Sc-substituted polar orthorhombic ZrO2 with Sc on 6.25% of cation sites and 1.56% of the O sites vacant to compensate it, biaxially strained (-2%) (001) film, single Zr30Sc2O63 SQS, coherent polarization reversal by exchange of the polar and nonpolar spacer layers by r2SCAN+rVV10 → volume per cation site (at the transition state) 32.96 Å³, calculated band gap (at the transition state) 4.16 eV
normal spinel MgAl2O4, N(O) defect by r2SCAN (remark: the spin is unsure) → unpaired electrons (charge +4) 1, unpaired electrons (charge +3) 0.0, unpaired electrons (charge +2) 1, unpaired electrons (charge +1) 2, unpaired electrons (charge 0) 1, unpaired electrons (charge -1) 0.0
aluminum-doped monoclinic Hf0.5Zr0.5O2, S.G. P21/c, 6.25% cation-site doping, O-site vacancies 1.56% compensating and 3.12% uncompensated, unstressed, disorder represented by a single Hf15Zr15Al2O61 quasirandom cell by r2SCAN (remark: not checked against measurements) → mean static permittivity (at fixed strain) 18.5, mean optical permittivity 4.99, lowest principal static permittivity (at fixed strain) 15.4, middle principal static permittivity (at fixed strain) 19.0, highest principal static permittivity (at fixed strain) 21.0
gaseous WCl5(NCO), name: pentachloro(isocyanato)tungsten by binary-encounter-Bethe (BEB) theory on Hartree-Fock orbitals with an ωB97M-V threshold (remark: not checked against measurements; Hartree-Fock's electronic state may differ from DFT's) → total electron-impact ionization cross section at 100 eV 21.8 Å², total electron-impact ionization cross section at 200 eV 17.5 Å², total electron-impact ionization cross section at 500 eV 10.3 Å², total electron-impact ionization cross section at 1000 eV 6.26 Å²
α-cristobalite SiO2(101) with 4.9 Q³ silanols/nm², O atom (in C4H9AlO; bonded to C and Al; accepting an H bond from O) of the adsorbed product of the step O-AlMe(OiPr)* + H → O-Al(OiPr)(CH2)* + H2 (earlier: AlMe2(OiPr) monomer binds at O-H and loses Me as CH4), adsorbate coverage of 0.61 per nm² by r2SCAN ΔSCF on r2SCAN+rVV10 geometries (remark: not checked against measurements; the product may have lower forms) → core-level O 1s binding-energy shift (relative to O bonded to C and Al in gaseous AlMe2(OiPr)) -0.01 eV, initial-state part of the O 1s shift (relative to O bonded to C and Al in gaseous AlMe2(OiPr)) 0.60 eV, final-state (screening) part of the O 1s shift (relative to O bonded to C and Al in gaseous AlMe2(OiPr)) -0.61 eV
otherwise H-terminated Si(001)-(2×1), reaction H2O(g) → OH* + H* (dissociative adsorption) at the two atoms of one dimer (bare Ge and bare Ge), A = 2.36 nm² per surface cell by transition-state theory on ωB97M-V//r2SCAN+rVV10 with a CCSD(T) cluster correction (remark: r2SCAN+rVV10 missed its lab check on barriers) → log10 of the rate of crossing the barrier in s⁻¹ (from the gas at 1 Torr, per free site, 400 °C) 0.8, log10 of the rate of crossing the barrier in s⁻¹ (from the gas at 1 Torr, per free site, 600 °C) 1.2, log10 of the rate of crossing the barrier in s⁻¹ (from the gas at 1 Torr, per free site, 800 °C) 1.5, log10 of the rate of crossing the barrier in s⁻¹ (from the gas at 1 Torr, per free site, 1000 °C) 1.7, log10 of the rate constant of crossing the barrier in s⁻¹ (from the adsorbed state, 400 °C) 7.0, log10 of the rate constant of crossing the barrier in s⁻¹ (from the adsorbed state, 600 °C) 8.1
(31-43) twinning boundary in Hf (hcp) by r2SCAN (remark: may depend on the cell's size) → shortest Hf-Hf distance 2.87 Å
surface decomposition of AlH3I* to AlH2I* + H* on the Al termination of θ-CuAl2(001) by harmonic transition-state theory on r2SCAN+rVV10//rev-vdW-DF2 (remark: the same calculation in rev-vdW-DF2 missed its lab check on barriers) → log10 of the forward rate constant in s⁻¹ (200 °C) 6.6, log10 of the forward rate constant in s⁻¹ (300 °C) 7.8, log10 of the forward rate constant in s⁻¹ (400 °C) 8.7, log10 of the backward rate constant in s⁻¹ (300 °C, per site at unit coverages) 11.3
beta1-Ni3Si by r2SCAN (remark: not checked against measurements) → ballistic conductance per area (across the (001) plane) 0.283 ×10¹⁵ S/m², ballistic conductance per area (across the (110) plane) 0.317 ×10¹⁵ S/m², ballistic conductance per area (across the (111) plane) 0.320 ×10¹⁵ S/m², ballistic conductance per area (mean over all planes) 0.311 ×10¹⁵ S/m²
gaseous BH(NMe2), name: (dimethylamido)hydridoboron by ωB97M-V//ωB97X-D3(BJ) → change in the cation's energy on relaxing from the neutral's geometry -1.19 eV
In-Ga-O in the amorphous phase (In:Ga at. ratio 1:5), O atom (bonded to 3 Ga; 3.00 Å from the defect) at interstitial H (charge -1; as a hydroxyl; nearest metals Ga at 2.6 Å, Ga at 2.6 Å, Ga at 2.7 Å, Ga at 2.8 Å and Ga at 2.8 Å) by HSE06 on r2SCAN geometries (remark: such values missed their lab check; a learned potential made the glass; metals trap two of the electrons, and in HSE06 such forms are almost never as stable as charge +1; includes a lasting rearrangement of the glass) → quadrupole coupling C_Q of ¹⁷O 5.80 MHz
Ru(CO) adsorbed at the Ru/Si-terminated (110) face of CsCl-type RuSi by RPBE//rev-vdW-DF2 (remark: the same calculation in rev-vdW-DF2 missed its lab check) → formation energy (against Ru(s), CH4(g), H2O(g) and H2(g)) 2.67 eV
amorphous InGaZnO4 with 6.9 OH per nm², surface Ga atom (bonded to 3 O, and to N of the adsorbate; 1.0 Å below the adsorbate-free surface's top heavy atom) beside reacted Ta(NMe2)5 (turned into C10H31N5Ta (with H from the slab, on Ga and O)), coverage 0.86 per nm² by r2SCAN+rVV10 (remark: one small patch, and a learned potential made the glass; the surface is metastable, as it has a lower form; other products may be lower) → shortest bond length Ga-O 1.83 Å, longest bond length Ga-O 1.89 Å, bond length Ga-N (to the adsorbate) 1.98 Å
Na–Tl pair (neutral atoms, isolated), for the lowest-energy unrestricted determinant found by scalar-relativistic r2SCAN → net number of unpaired spins (0.6 Å apart) 0.00, net number of unpaired spins (0.7 Å apart) 0.00, net number of unpaired spins (0.8 Å apart) 0.00, net number of unpaired spins (0.9 Å apart) 2, net number of unpaired spins (1.1 Å apart) 2, net number of unpaired spins (1.2 Å apart) 2
amorphous 2:1:2 indium-gallium-zinc oxide, O atom (bonded to 2 In and 2 Zn at 1.94 to 2.33 Å), quenched structure 4, no defects by r2SCAN with semicore states (remark: such values missed their lab check; a learned potential made the glass) → quadrupole coupling C_Q of ¹⁷O 3.33 MHz
hydrogen-occupied oxygen vacancy (one H) in a-In-Ga-Zn-O, metal atomic ratio In:Ga:Zn = 1:1:2, total charge -1, r(H–Zn) = 1.72 Å, r(H–In) = 2.02 Å, r(H···O) = 2.49 Å to the nearest O by r2SCAN (remark: a learned potential made the glass; this method's wavenumbers just missed their lab check) → highest harmonic wavenumber of H 1299 cm-1, Bader charge of H -0.46 e
a free-standing (112) film of 10 cation layers cut from anatase (I41/amd) TiO2, bare by r2SCAN+rVV10 (remark: not checked against measurements; the k-mesh can miss a band edge) → electron affinity (from the bulk band edge, mean of both faces) 5.63 eV
HfO2/SiO2/Si0.75Ge0.25(001) (channel strained to Si), O atom (bonded to 4 Hf at 2.10 to 2.24 Å; 4.9 Å into the amorphous HfO2 from the SiO2/HfO2 interface nearest the channel's upper face) in a stack by r2SCAN ΔSCF on HSE06 geometries (remark: atoms' shifts narrowly missed their lab check; one small model of the interface; the alloy is an ordered stand-in; a final state kept from drawing electrons into an empty level; includes this model's interface dipole) → core-level O 1s binding-energy shift (relative to the mean line inside the amorphous SiO2 on the channel's upper face) -1.12 eV
reaction 2 Ta(CH3)3Cl2(g) + 26/7 [AlH(CH3)2]2(g) → Ta2Al(s) + 17/7 Al(CH3)3(g) + 43/14 Al(CH3)2Cl(g) + 13/14 AlH(CH3)Cl(g) + 13/2 CH4(g) by optB88-vdW//rev-vdW-DF2 (remark: this method missed its lab check, putting depositions too far uphill) → electronic reaction energy -4.07 eV, reaction free energy with each gas at 1 bar (200 °C) -8.38 eV, reaction free energy with each gas at 1 bar (300 °C) -9.31 eV, reaction free energy with each gas at 1 bar (400 °C) -10.22 eV
a-Si2N2O with NH2, OH and NH surface densities of 1.7, 3.4 and 3.4 nm⁻², reaction N-H* + SiMe3(NMe2) → N-SiMe3* + HNMe2 (SiMe3(NMe2) = (dimethylamino)trimethylsilane), A = 1.18 nm² per cell by optB88-vdW//r2SCAN+rVV10 (remark: r2SCAN+rVV10 missed its lab check on barriers; its edge-sharing tetrahedra may be unusually reactive; one patch of a glass that a learned potential made; the slab has a lower form) → activation barrier (from the adsorbed state) 1.16 eV, transition-state energy (relative to the separated reactants) 0.22 eV
hydroxylated α-Al2O3(0001), with 15.3 bridging OH per nm², surface O atom (bonded to H and Al, and to Al of the adsorbate; donating 2 H bonds to O; 0.2 Å above the adsorbate-free surface's top heavy atom) beside intact adsorbed AlMeCl2, coverage 0.73 per nm² by HSE06 ΔSCF on r2SCAN+rVV10 geometries (remark: its lab check passed, but had no case like this) → core-level O 1s binding energy (from the vacuum level of the adsorbate-free surface, calibrated to one measured line) 536.58 eV, core-level O 1s binding-energy shift (relative to the substrate's own line) 2.42 eV
cubic BAs, Ru(i) defect, each chemical potential set to the energy per atom of the pure element by rev-vdW-DF2 with HSE06 band edges (remark: a lower state may be missing; not checked against measurements) → formation energy with Fermi level in mid gap 5.11 eV, most stable charge with Fermi level in mid gap 0.00 e
baddeleyite-type HfO2, Sn(i) defect, in the lowest-energy configuration along its migration path by r2SCAN (remark: not checked against measurements) → lowest principal value of the elastic dipole (positive if it expands the crystal) (charge 0) 12.8 eV, middle principal value of the elastic dipole (positive if it expands the crystal) (charge 0) 28.2 eV, highest principal value of the elastic dipole (positive if it expands the crystal) (charge 0) 33.3 eV
RuO(OH)(ads) → RuO2(ads) + H(ads) on Al-terminated RuAl(100) by rev-vdW-DF2 → O-H distance in the transition state (breaking bond) 1.35 Å, magnitude of the transition state's imaginary frequency (rigid slab) 1429 cm-1, net Bader charge on the adsorbate in the transition state -2.51 e, zero-point correction to the forward barrier -0.17 eV
free-standing (011) slab of polar orthorhombic (Pca21) Hf0.5Zr0.5O2 with 8 cation layers, polar axis c, Hf and Zr in alternate planes, with 1 × (O replaced by NH) on each face per 37 Å² cell, faces named by its polarization as cut by HSE06 on r2SCAN+rVV10 geometries (remark: not checked against measurements; the film left that phase as it relaxed, and what it became depends on the search; rough, as the bare film leaves this phase) → energy change from the bare film (per O replaced by NH, taking up NH3 and giving off H2O, negative if favorable) 1.151 eV
AlCpCl2 adsorbed on Al/Ni-terminated NiAl(110) by detailed balance with unit sticking on rev-vdW-DF2 (remark: this method missed its lab check on binding energies) → log10 of the desorption rate constant in s⁻¹ (200 °C) 0.0, log10 of the desorption rate constant in s⁻¹ (300 °C) 2.9, log10 of the desorption rate constant in s⁻¹ (400 °C) 5.0
gas-phase reaction Al(CH3CH(CH3)O)(CH3)2 + cyclo[OSiH2OSiH2OSiH2] → Al(OSiH2OSiH2OSiH2CH3)(CH3CH(CH3)O)(CH3), second reactant: a molecular model of a siloxane ring of three Si; surface modeled: silica by ωB97X-D3(BJ) (remark: the new group bends back onto the metal, which a surface may not allow) → Hirshfeld charge on the Al in the product 0.53 e, Hirshfeld charge on the Si at the reaction site in the product 0.42 e
gaseous bis(acetylacetonato)nickel (Ni(acac)2), O atom (bonded to C and Ni; one of 4 alike), molecule in vacuo by PBEsol ΔSCF on r2SCAN+rVV10 geometries (remark: its lab check passed, but lacked some of these elements) → core-level O 1s binding energy (from the vacuum level, calibrated to one measured line) 537.21 eV, core-level O 1s binding-energy shift (relative to O bonded to 2 H in gaseous H2O) -2.69 eV
OH/freestanding 1L-MoS2 with V_S in the top S plane at a concentration of 1 per 16 sites of that plane, molecularly adsorbed at 0.72 per nm² by ωB97M-V//r2SCAN+rVV10 (remark: not checked against measurements) → adsorption energy (negative if bound) -4.25 eV
first intermediate in the aqueous cleavage of the Si-O bond of Si(OH)3-OSiH3 (a cluster model of SiO2) by HF with HCl, 3 further explicit waters, etchant at 1 mol/L, its parts already together, associative path; at this point: adduct by B3LYP-D4/C-PCM → Si-O distance (bond to the leaving group) 1.662 Å, Si-F distance (new bond) 1.733 Å, angle between the new bond and the bond to the leaving group 91 degrees
3C-SiC [F-43m], Be on Si's site by DD-RSH-CAM → distance from the Be atom to its nearest neighbour, C (charge 0) 1.77 Å, displacement of the Be atom from the lattice site (charge 0) 0.20 Å, distance from the Be atom to its nearest neighbour, C (charge -1) 1.82 Å, displacement of the Be atom from the lattice site (charge -1) 0.25 Å
amorphous In-Zn oxide (In:Zn = 1:3), H on metal at an O vacancy holding two H (charge 0) by HSE06 on r2SCAN geometries (remark: such values missed their lab check, which had only other elements; a learned potential made the glass; some sites include a lasting rearrangement of the glass) → size of the quadrupole coupling C_Q of ²H (mean over 8 sites) 0.068 MHz, size of the quadrupole coupling C_Q of ²H (lowest of 8 sites) 0.051 MHz, size of the quadrupole coupling C_Q of ²H (highest of 8 sites) 0.079 MHz, scatter (1σ) of the size of the quadrupole coupling C_Q of ²H (over 8 sites) 0.011 MHz, size of the quadrupole coupling C_Q of ²H (mean over the 3 sites where it's bonded to 1 In and 1 Zn) 0.071 MHz, size of the quadrupole coupling C_Q of ²H (mean over the 3 sites where it's bonded to 2 Zn) 0.069 MHz